Simulation summary

Within HSE06, KRb₃Cl₈F₄ (space group I4/mmm, #139) is found to have an enthalpy of mixing ΔH_mix from the P4/mmm end members RbCl₂F and KCl₂F of 1.152 meV atom⁻¹.